First-principles data

We ran PBEsol on HSE06 geometries on an O dangling bond (backed by one Si) with F in place of the O (charge 0; 3.9 Å into the amorphous SiO2 from the interface; nearest its centre are F at 0.0 Å, Si at 1.6 Å and O at 2.6 Å) in a stack of SiO2/Si(001) interface (remark: atoms' shifts narrowly missed their lab check; one small model of the interface) and found that its initial-state O 1s binding energy shift due to the defect, for a single atom 3.6 Å from the defect centre is -0.06 eV, its initial-state Si 2p binding energy shift due to the defect, for a single atom 3.6 Å from the defect centre is 0.13 eV, its initial-state O 1s binding energy shift due to the defect, for a single atom 3.8 Å from the defect centre is 0.09 eV, its defect-induced Si 2p XPS binding energy shift in the initial-state approximation for the one atom of the lower-valued of 2 types located 3.8 Å from the center of the defect is -0.05 eV, its defect-induced Si 2p XPS binding energy shift in the initial-state approximation for the one atom of the higher-valued of 2 types located 3.8 Å from the center of the defect is 0.12 eV and its initial-state Si 2p binding energy shift due to the defect, for a single atom 3.9 Å from the defect centre is -0.02 eV.
We ran RPBE on pseudomorphic Ni/Au(100) (remark: the same calculation in r2SCAN+rVV10 missed its lab check on wetting) and found that its ΔEf (ML 1) per atom vs. unstrained bulk metal, negative for wetting is 0.95 eV, its layer 2 addition energy per atom, relative to the equilibrium bulk metal is -0.02 eV, its layer 3 addition energy per atom, relative to the equilibrium bulk metal is 0.11 eV, its change in surface energy on adding the first monolayer, relative to the bulk metal is 1.73 J m⁻², its monolayer binding energy per adatom, relative to atoms in vacuum, for the first ML (> 0 if bound) is 3.18 eV and its energy per film atom to move the first monolayer from on top of the substrate to just below its top layer is -0.80 eV.
When the reaction O-H* + HfCpCl3 → O-HfCl3* + CpH (HfCpCl3 = trichloro(cyclopentadienyl)hafnium) on methylated amorphous SiO2 (a model of SiOCH), with 2.8 Si-CH3 and 1.4 OH per nm² (1.45 nm² cell, gas at 10 Pa) is calculated with transition-state theory on optB88-vdW//r2SCAN+rVV10 (remark: r2SCAN+rVV10 missed its lab check on sticking probabilities; one patch of a glass that a learned potential made; the slab may have a lower form; with estimated vibrations), the log10 of net reaction events per site per second at 150 °C, disregarding competing reactions is -3.6, the log10 of net reaction events per site per second at 250 °C, disregarding competing reactions is -3.3, the log10 of net reaction events per site per second at 350 °C, disregarding competing reactions is -3.1 and the log10 of net reaction events per site per second at 450 °C, disregarding competing reactions is -2.9.
We ran PBE0-D3(BJ)//ωB97X-D3(BJ) on the gas-phase dissociative electron attachment e⁻ + tBuCOOH → tBu + HOCO⁻ (parent molecule: pivalic acid) (remark: not checked against measurements) and found that its minimum energy thermochemically required for the reaction at 0 K is 2.36 eV.
When 4H-SiC (P63mc) with Sb on 2.08% of the Si sites (1.0×10²¹ cm⁻³) (periodic array of neutral dopants, site beside 4 C (hexagonal), at the undoped r2SCAN lattice, site symmetry 3m, no spin-orbit coupling) is calculated with HSE06 on r2SCAN geometries (remark: not checked against measurements; another form is close in energy, and other methods may prefer it), the electron Fermi energy (EF − Ec) with the donors replaced by host atoms and their electrons compensated by jellium is 0.334 eV.
We ran rev-vdW-DF2 on an adlayer of OH on N/Ti-terminated TiN(100) (1.07 nm² cell) and found that its φ (coverage 12.1 nm⁻²) is 5.12 eV and its mean Bader charge per adsorbate at 12.1 per nm² is -0.50 e.
We ran r2SCAN ΔSCF on r2SCAN+rVV10 geometries on a Si atom (bonded to 2 N and 2 C) of intact adsorbed SiMe2(NMe2)2 on bare CoSi2(111) slab whose topmost trilayer is Si–Co–Si (surface coverage 0.91 nm⁻²) (remark: not checked against measurements) and found that its initial-state part of the Si 2p3/2 shift (relative to Si bonded to 2 N and 2 C in gaseous SiMe2(NMe2)2, after adding the adsorbate-free surface's work function) is 3.66 eV.
When the intrinsic stacking fault (ISF) on (111) in GaAs (F-43m) is calculated with r2SCAN, the planar fault energy is 53.2 mJ/m² and the unrelaxed fault energy is 54.8 mJ/m².
When an In atom (bonded to 5 O; 3.62 Å from the defect) at interstitial H (charge +1; as a hydroxyl; nearest metals In at 2.5 Å, Zn at 2.5 Å, Zn at 2.5 Å, Ga at 2.7 Å and Ga at 3.0 Å) in non-crystalline In–Ga–Zn oxide with [In]:[Ga]:[Zn] = 3:1:2 is calculated with r2SCAN (remark: such values missed their lab check, which had only other elements; a learned potential made the glass), the QCC C_Q for In-115 is -110 MHz and the electric field gradient asymmetry parameter is 0.87.
We ran r2SCAN on wz-GaN with a cation-site Sc concentration of 50% (stress-free, one Ga24Sc24N48 SQS, homogeneous ferroelectric reversal along the path through the layered-hexagonal nonpolar reference) and found that its half of the polarisation reversal 2P_s along the c-axis is 103.0 μC cm⁻².
We ran HSE06 ΔSCF on r2SCAN+rVV10 geometries on a surface Si atom (bonded to F and 3 Si; 1.6 Å below the surface's top heavy atom; one of 9 alike) of Si(111), with one F on each top Si atom (remark: an idealized termination) and found that its silicon 2p3/2 ionisation energy referred to the vacuum level and calibrated against one measured line is 107.12 eV and its Si 2p3/2 relative binding energy (substrate line set to zero) is 0.94 eV.
When a Cl atom (in Cl2Ge; bonded to Ge) of reacted GeCl4 (split into Cl3Ge (on Ni and Si) and Cl (on Si)) on bare Pnma-NiSi(010) (shortest cell edge along b) (surface coverage 0.89 nm⁻²) is calculated with r2SCAN on r2SCAN+rVV10 geometries (remark: the thin slab distorts; the surface is metastable, as it has a lower form; other products may be lower; a charge-transfer final state, so the main line may lie higher), the Bader charge of Cl with the core hole (hole charge included) is 0.05 e and the increase in the adsorbate's Bader electron population with the core hole (an overestimate of the charge transfer) is 0.70.
We ran r2SCAN+rVV10 on EtOH adsorbed on bare rutile SnO2(110) (undissociated, 0.78 molecules/nm²) (remark: depends on the slab's thickness) and found that its adsorption energy, defined as E(adsorbate/surface) − E(surface) − E(free adsorbate) is -2.04 eV.
We ran rev-vdW-DF2 on the surface reaction Al(C2H5)3(ads) + RuF5(ads) → Al(C2H5)3F(ads) + RuF4(ads) on Al-terminated RuAl(100) (remark: this method puts whole depositions too far uphill) and found that its reaction energy with each species adsorbed separately is -1.88 eV.
When Ge on Zr's site next to interstitial O in monoclinic ZrO2 (P21/c) (in its lowest form at each charge) is calculated with HSE06 (remark: not checked against measurements), the lowest principal value of the force dipole tensor at defect charge q = -2, Fermi level at the top of the valence band (positive when it dilates the crystal) is -9.4 eV, the median eigenvalue of Pij for q = -2 and EF = Ev (positive = lattice expansion) is -2.5 eV and the maximum eigenvalue of the elastic dipole tensor Pij for q = -2 and EF = E_VBM (positive = expansive) is 11.6 eV.
We ran rev-vdW-DF2 on cyclo[CH2CH2CH2CH2CH2CH2] adsorbed on Co(0001) and found that its zero-point energy change on adsorption (ΔZPE) is -0.06 eV, its net charge of the adsorbed species by Bader analysis is -0.02 e, its ΔΦ_ads at an area of 0.85 nm² per adsorbate is -0.78 eV and its highest unscaled harmonic adsorbate frequency ω_max is 2960 cm⁻¹.
We ran r2SCAN+rVV10 on the reaction Si-Si + H2O → Si-OH + H-Si of one molecule with one Si-Si bond in x = 1.5 composition of a-SiOₓ modeled by Si44O66 (at one 2.42 Å bond picked for a low transition state and for a low product, with the attacked Si bonded to 2 O and 2 Si, and the leaving Si to 2 O and 2 Si at angles of 102°, 111° and 117° to the bond, with the molecule beside it, before it reacts) (remark: the glass is a bond-switching model) and found that its partial charge of the attacked silicon from Bader analysis is 1.62 e, its Bader charge q(Si) of the leaving atom is 1.76 e, its net Bader charge on the reacting molecule's O is -1.25 e and its partial charge (Bader) on the transferred H is 0.65 e.
When an isolated Al⁰–Cs⁰ atom pair (lowest-energy electronic state found) is calculated with scalar-relativistic r2SCAN, the highest occupied molecular orbital (HOMO) energy at r = 0.6 Å is -2.51 eV, the highest occupied molecular orbital (HOMO) energy at r = 0.7 Å is -3.41 eV, the highest occupied molecular orbital (HOMO) energy at r = 0.8 Å is -3.21 eV, the highest occupied molecular orbital (HOMO) energy at r = 0.9 Å is -3.20 eV, the highest occupied molecular orbital (HOMO) energy at r = 1 Å is -2.92 eV and the highest occupied molecular orbital (HOMO) energy at r = 1.1 Å is -3.52 eV.
When the gas-phase reaction Al(EtCp)(CH3)2 → Al(cyclo[C(CH2)CHCHCHCH])(CH3)2 + CH3 is calculated with r2SCAN+rVV10//PBE0-D3(BJ) (remark: not checked against measurements), the ΔrH(298 K) is 276.8 kJ mol⁻¹.
When Mo–CH3C(O)CHC(CH2)O bond cleavage in adsorbed Mo(CH3C(O)CHC(CH2)O) on Mo(321), with both fragments staying adsorbed is calculated with harmonic transition-state theory on r2SCAN+rVV10//rev-vdW-DF2 (remark: the same calculation in rev-vdW-DF2 missed its lab check on barriers), the decadic logarithm of the forward rate coefficient in s⁻¹ at 200 °C is 4.2, the decadic logarithm of the forward rate coefficient in s⁻¹ at 300 °C is 5.6, the decadic logarithm of the forward rate coefficient in s⁻¹ at 400 °C is 6.7 and the log₁₀(k_−1/s⁻¹), reverse step, per site with θ = 1 for each reacting adsorbate, T = 300 °C is 6.4.
When a Ga atom (neighbours O at 1.81, 1.87 and 1.88 Å; H at 1.62 Å; nearest metal Zn at 2.83 Å; 1.62 Å from the defect) at an O vacancy holding one H (charge 0; as H on metal; the missing O was bonded to 2 In and 1 Ga; nearest metals Ga at 1.7 Å, In at 2.3 Å, In at 3.3 Å, Ga at 3.5 Å and Zn at 3.7 Å) in amorphous InGaZnO4 quenched at 270 K/ps is calculated with r2SCAN (remark: a learned potential made the glass; this form is never the stable one in HSE06), the integrated s spin density within the atom's PAW sphere is 0.003 electrons, the np↑ − np↓ within the atomic PAW sphere is 0.004 electrons and the on-site d spin population (PAW sphere) is 0.001 electrons.
When a C–vacancy defect pair (C_N–V_N) in AlN (charge +3, spin 1/2, about Cs symmetry, nucleus: Al with 3 N at 1.88 to 1.89 Å and 1 C at 1.93 Å, 1.93 Å from the atom with the most spin) is calculated with DD-PBE0 on HSE06 geometries (remark: the isotropic part lacks core polarization), the isotropic component of the aluminum-27 hyperfine interaction is -25.3 MHz and the ²⁷Al anisotropic hyperfine constant b (A∥ = a + 2b) is -0.23 MHz.
We ran r2SCAN on an O atom (bonded to 2 Ga and 2 Zn; to 2 Ga and 1 Zn without the defect; 2.89 Å from the defect) at an O vacancy (charge 0; the missing O was bonded to 1 In and 2 Ga; nearest metals Ga at 1.2 Å, In at 1.9 Å, Ga at 2.1 Å, Ga at 3.3 Å and Zn at 3.4 Å) in amorphous In-Ga-Zn oxide (In:Ga:Zn = 2:1:2) (remark: not checked against measurements; a learned potential made the glass; it may ionize in a larger cell; with the core hole its sign may differ) and found that its initial-state O 1s core-level binding energy shift relative to the O average in the defect-free film is -0.20 eV and its initial-state O 1s core-level binding energy shift relative to the same atom in the defect-free structure is -0.30 eV.
When one impact of a neutral 6.8 eV Xe atom on adsorbate-free Pt(111) (45° off-normal incidence, aimed along a line 0.88 Å from one top-layer Pt atom and 1.29 Å from another, substrate temperature 0 K) is calculated with PBEsol molecular dynamics (remark: not checked against measurements; one trajectory, not a mean), the peak depth of the impinging Xe relative to the slab's highest atom (negative on the vacuum side) is -1.81 Å and the greatest recoil energy of any of the slab's atoms is 2.35 eV.